Simulation summary

At the G0W0@ωB97X-D3(BJ)//ωB97X-D3(BJ) level, gaseous SbH2(OiPr) (name: dihydrido(isopropoxo)antimony) shows a vertical ionization energy from occupied level 1 (counted from the HOMO, degenerate levels as one) of 9.8 eV.
According to G0W0@ωB97X-D3(BJ)//ωB97X-D3(BJ), gaseous Rh(SiH3) (name: (silyl)rhodium) (remark: not checked against measurements) has a vertical ionization energy from occupied level 1 (counted from the HOMO, degenerate levels as one) of 8.2 eV, a vertical ionization energy from occupied level 2 (counted from the HOMO, degenerate levels as one) of 8.9 eV, a vertical ionization energy from occupied level 3 (counted from the HOMO, degenerate levels as one) of 9.6 eV, a vertical ionization energy from occupied level 4 (counted from the HOMO, degenerate levels as one) of 9.7 eV, a vertical ionization energy from occupied level 5 (counted from the HOMO, degenerate levels as one) of 10.0 eV and a vertical ionization energy from occupied level 6 (counted from the HOMO, degenerate levels as one) of 10.7 eV.
According to G0W0@ωB97X-D3(BJ)//ωB97X-D3(BJ), gaseous YH(NEtMe)2 (name: bis(ethylmethylamido)hydridoyttrium) (remark: not checked against measurements) has a vertical ionization energy from occupied level 1 (counted from the HOMO, degenerate levels as one) of 7.9 eV, a vertical ionization energy from occupied level 2 (counted from the HOMO, degenerate levels as one) of 8.1 eV, a vertical ionization energy from occupied level 3 (counted from the HOMO, degenerate levels as one) of 8.8 eV, a vertical ionization energy from occupied level 4 (counted from the HOMO, degenerate levels as one) of 10.4 eV, a vertical ionization energy from occupied level 5 (counted from the HOMO, degenerate levels as one) of 12.3 eV and a vertical ionization energy from occupied level 6 (counted from the HOMO, degenerate levels as one) of 12.4 eV.
At the G0W0@ωB97X-D3(BJ)//ωB97X-D3(BJ) level, gaseous IrCp(vtms) (name: (cyclopentadienyl)(vinyltrimethylsilane)iridium) (remark: not checked against measurements) shows a vertical ionization energy from occupied level 1 (counted from the HOMO, degenerate levels as one) of 6.5 eV, a vertical ionization energy from occupied level 2 (counted from the HOMO, degenerate levels as one) of 7.6 eV, a vertical ionization energy from occupied level 3 (counted from the HOMO, degenerate levels as one) of 8.1 eV, a vertical ionization energy from occupied level 4 (counted from the HOMO, degenerate levels as one) of 8.3 eV, a vertical ionization energy from occupied level 5 (counted from the HOMO, degenerate levels as one) of 9.3 eV and a vertical ionization energy from occupied level 6 (counted from the HOMO, degenerate levels as one) of 10.0 eV.
According to G0W0@ωB97X-D3(BJ)//ωB97X-D3(BJ), gaseous SF4 (name: sulfur tetrafluoride) has a vertical ionization energy from occupied level 1 (counted from the HOMO, degenerate levels as one) of 12.8 eV, a vertical ionization energy from occupied level 2 (counted from the HOMO, degenerate levels as one) of 15.3 eV, a vertical ionization energy from occupied level 3 (counted from the HOMO, degenerate levels as one) of 15.9 eV, a vertical ionization energy from occupied level 4 (counted from the HOMO, degenerate levels as one) of 17.5 eV, a vertical ionization energy from occupied level 5 (counted from the HOMO, degenerate levels as one) of 17.8 eV and a vertical ionization energy from occupied level 6 (counted from the HOMO, degenerate levels as one) of 18.7 eV.
At the G0W0@ωB97X-D3(BJ)//ωB97X-D3(BJ) level, gaseous NOI (name: iodooxonitrogen) shows a vertical ionization energy from occupied level 1 (counted from the HOMO, degenerate levels as one) of 9.9 eV, a vertical ionization energy from occupied level 2 (counted from the HOMO, degenerate levels as one) of 9.9 eV, a vertical ionization energy from occupied level 3 (counted from the HOMO, degenerate levels as one) of 9.9 eV, a vertical ionization energy from occupied level 4 (counted from the HOMO, degenerate levels as one) of 17.6 eV, a vertical ionization energy from occupied level 5 (counted from the HOMO, degenerate levels as one) of 18.0 eV and a vertical ionization energy from occupied level 6 (counted from the HOMO, degenerate levels as one) of 18.4 eV.
According to G0W0@ωB97X-D3(BJ)//ωB97X-D3(BJ), gaseous Zn(iPr)2 (name: diisopropylzinc) has a vertical ionization energy from occupied level 1 (counted from the HOMO, degenerate levels as one) of 8.3 eV.
At the G0W0@ωB97X-D3(BJ)//ωB97X-D3(BJ) level, gaseous Ga(MeCp)Me2 (name: dimethyl(methylcyclopentadienyl)gallium) shows a vertical ionization energy from occupied level 1 (counted from the HOMO, degenerate levels as one) of 8.1 eV.
At the G0W0@ωB97X-D3(BJ)//ωB97X-D3(BJ) level, gaseous GaF3(NCMe) (name: (acetonitrile)trifluorogallium) shows a vertical ionization energy from occupied level 1 (counted from the HOMO, degenerate levels as one) of 13.5 eV.
At the G0W0@ωB97X-D3(BJ)//ωB97X-D3(BJ) level, gaseous GeCl3(NEt2) (name: trichloro(diethylamino)germane) shows a vertical ionization energy from occupied level 1 (counted from the HOMO, degenerate levels as one) of 9.3 eV, a vertical ionization energy from occupied level 2 (counted from the HOMO, degenerate levels as one) of 11.7 eV, a vertical ionization energy from occupied level 3 (counted from the HOMO, degenerate levels as one) of 11.8 eV, a vertical ionization energy from occupied level 4 (counted from the HOMO, degenerate levels as one) of 11.9 eV, a vertical ionization energy from occupied level 5 (counted from the HOMO, degenerate levels as one) of 12.4 eV and a vertical ionization energy from occupied level 6 (counted from the HOMO, degenerate levels as one) of 12.8 eV.
According to G0W0@ωB97X-D3(BJ)//ωB97X-D3(BJ), gaseous PbMe (name: methyllead) (remark: not checked against measurements) has a vertical ionization energy from occupied level 1 (counted from the HOMO, degenerate levels as one) of 6.5 eV, a vertical ionization energy from occupied level 2 (counted from the HOMO, degenerate levels as one) of 8.7 eV, a vertical ionization energy from occupied level 3 (counted from the HOMO, degenerate levels as one) of 8.9 eV, a vertical ionization energy from occupied level 4 (counted from the HOMO, degenerate levels as one) of 13.7 eV, a vertical ionization energy from occupied level 5 (counted from the HOMO, degenerate levels as one) of 14.8 eV and a vertical ionization energy from occupied level 6 (counted from the HOMO, degenerate levels as one) of 15.6 eV.
At the G0W0@ωB97X-D3(BJ)//ωB97X-D3(BJ) level, gaseous GeMe3(OiPr) (name: isopropoxytrimethylgermane) shows a vertical ionization energy from occupied level 1 (counted from the HOMO, degenerate levels as one) of 9.5 eV, a vertical ionization energy from occupied level 2 (counted from the HOMO, degenerate levels as one) of 10.4 eV, a vertical ionization energy from occupied level 3 (counted from the HOMO, degenerate levels as one) of 11.0 eV, a vertical ionization energy from occupied level 4 (counted from the HOMO, degenerate levels as one) of 12.7 eV, a vertical ionization energy from occupied level 5 (counted from the HOMO, degenerate levels as one) of 13.0 eV and a vertical ionization energy from occupied level 6 (counted from the HOMO, degenerate levels as one) of 13.7 eV.
At the G0W0@ωB97X-D3(BJ)//ωB97X-D3(BJ) level, gaseous SnCl3(acac) (name: (acetylacetonato)trichlorotin) shows a vertical ionization energy from occupied level 1 (counted from the HOMO, degenerate levels as one) of 9.9 eV.
At the G0W0@ωB97X-D3(BJ)//ωB97X-D3(BJ) level, gaseous Fe(CO)3(PF3) (name: tricarbonyl(trifluorophosphine)iron) (remark: not checked against measurements; a ground state's spin is unsure) shows a vertical ionization energy from occupied level 1 (counted from the HOMO, degenerate levels as one) of 8.1 eV, a vertical ionization energy from occupied level 2 (counted from the HOMO, degenerate levels as one) of 8.3 eV, a vertical ionization energy from occupied level 3 (counted from the HOMO, degenerate levels as one) of 8.4 eV, a vertical ionization energy from occupied level 4 (counted from the HOMO, degenerate levels as one) of 9.2 eV, a vertical ionization energy from occupied level 5 (counted from the HOMO, degenerate levels as one) of 9.4 eV and a vertical ionization energy from occupied level 6 (counted from the HOMO, degenerate levels as one) of 12.7 eV.
According to G0W0@ωB97X-D3(BJ)//ωB97X-D3(BJ), gaseous RuF(CO)3 (name: tricarbonylfluororuthenium) (remark: not checked against measurements) has a vertical ionization energy from occupied level 1 (counted from the HOMO, degenerate levels as one) of 9.2 eV, a vertical ionization energy from occupied level 2 (counted from the HOMO, degenerate levels as one) of 9.6 eV, a vertical ionization energy from occupied level 3 (counted from the HOMO, degenerate levels as one) of 9.8 eV, a vertical ionization energy from occupied level 4 (counted from the HOMO, degenerate levels as one) of 10.0 eV, a vertical ionization energy from occupied level 5 (counted from the HOMO, degenerate levels as one) of 10.3 eV and a vertical ionization energy from occupied level 6 (counted from the HOMO, degenerate levels as one) of 12.5 eV.
According to G0W0@ωB97X-D3(BJ)//ωB97X-D3(BJ), gaseous ZnEt(nBu) (name: butyl(ethyl)zinc) has a vertical ionization energy from occupied level 1 (counted from the HOMO, degenerate levels as one) of 8.7 eV.
At the G0W0@ωB97X-D3(BJ)//ωB97X-D3(BJ) level, gaseous HfH3 (name: hafnium trihydride) (remark: not checked against measurements) shows a vertical ionization energy from occupied level 1 (counted from the HOMO, degenerate levels as one) of 7.6 eV, a vertical ionization energy from occupied level 2 (counted from the HOMO, degenerate levels as one) of 10.6 eV and a vertical ionization energy from occupied level 3 (counted from the HOMO, degenerate levels as one) of 12.2 eV.
At the G0W0@ωB97X-D3(BJ)//ωB97X-D3(BJ) level, gaseous HfMe(OMe) (name: methoxo(methyl)hafnium) (remark: not checked against measurements) shows a vertical ionization energy from occupied level 1 (counted from the HOMO, degenerate levels as one) of 6.4 eV, a vertical ionization energy from occupied level 2 (counted from the HOMO, degenerate levels as one) of 9.9 eV, a vertical ionization energy from occupied level 3 (counted from the HOMO, degenerate levels as one) of 11.3 eV, a vertical ionization energy from occupied level 4 (counted from the HOMO, degenerate levels as one) of 13.7 eV, a vertical ionization energy from occupied level 5 (counted from the HOMO, degenerate levels as one) of 15.7 eV and a vertical ionization energy from occupied level 6 (counted from the HOMO, degenerate levels as one) of 15.8 eV.
At the G0W0@ωB97X-D3(BJ)//ωB97X-D3(BJ) level, gaseous RuCpMe (name: (cyclopentadienyl)(methyl)ruthenium) (remark: not checked against measurements) shows a vertical ionization energy from occupied level 1 (counted from the HOMO, degenerate levels as one) of 7.2 eV, a vertical ionization energy from occupied level 2 (counted from the HOMO, degenerate levels as one) of 7.7 eV, a vertical ionization energy from occupied level 3 (counted from the HOMO, degenerate levels as one) of 8.9 eV, a vertical ionization energy from occupied level 4 (counted from the HOMO, degenerate levels as one) of 10.1 eV, a vertical ionization energy from occupied level 5 (counted from the HOMO, degenerate levels as one) of 10.3 eV and a vertical ionization energy from occupied level 6 (counted from the HOMO, degenerate levels as one) of 12.9 eV.
At the G0W0@ωB97X-D3(BJ)//ωB97X-D3(BJ) level, gaseous W(NtBu)2(NMe2) (name: bis(tert-butylimido)(dimethylamido)tungsten) (remark: not checked against measurements) shows a vertical ionization energy from occupied level 1 (counted from the HOMO, degenerate levels as one) of 7.3 eV, a vertical ionization energy from occupied level 2 (counted from the HOMO, degenerate levels as one) of 8.6 eV, a vertical ionization energy from occupied level 3 (counted from the HOMO, degenerate levels as one) of 8.7 eV, a vertical ionization energy from occupied level 4 (counted from the HOMO, degenerate levels as one) of 9.6 eV, a vertical ionization energy from occupied level 5 (counted from the HOMO, degenerate levels as one) of 9.8 eV and a vertical ionization energy from occupied level 6 (counted from the HOMO, degenerate levels as one) of 11.8 eV.
According to G0W0@ωB97X-D3(BJ)//ωB97X-D3(BJ), gaseous hfac (name: the neutral radical of the hexafluoroacetylacetonato ligand) (remark: not checked against measurements) has a vertical ionization energy from occupied level 1 (counted from the HOMO, degenerate levels as one) of 11.6 eV, a vertical ionization energy from occupied level 2 (counted from the HOMO, degenerate levels as one) of 11.6 eV, a vertical ionization energy from occupied level 3 (counted from the HOMO, degenerate levels as one) of 12.1 eV, a vertical ionization energy from occupied level 4 (counted from the HOMO, degenerate levels as one) of 12.4 eV, a vertical ionization energy from occupied level 5 (counted from the HOMO, degenerate levels as one) of 14.7 eV and a vertical ionization energy from occupied level 6 (counted from the HOMO, degenerate levels as one) of 15.4 eV.